{"compound": "Mo9O21(PO4)", "space_group": "P1", "method": "r²SCAN+U", "shear modulus [GPa]": 68, "Young's modulus [GPa]": 176}